Simulation summary

SevenNet-0 (machine-learned potential) gives La2Hf2O5Se2 (space group I4/mmm, no. 139) (remark: without LO-TO splitting) a highest optical phonon frequency at Γ of 733 cm^-1.
LDA gives CZGS (Cu2ZnGeS4) (space group Ama2, no. 40) a near-Fermi-level density of states (DOS, window half-width ≈ 0.4 eV) of 0.314 states/eV per atom.
r²SCAN+D3(BJ) gives Bi2SSe2 (space group C2/m, no. 12) (0.5 GPa) a unit-cell parameter a of 14.41 Å, a unit-cell parameter b of 4.066 Å, a c lattice constant of 9.795 Å, a density of 7.090 g/cm³, a mean NN distance of 2.734 Å and a mean first-shell distance ⟨R⟩ for the Bi site of 2.851 Å.
HSE12 predicts that Sr2In (space group P-62m, no. 189) (remark: doubtful) has a near-Fermi-level density of states (DOS, window half-width ≈ 0.2 eV) of 0.458 states/eV per atom.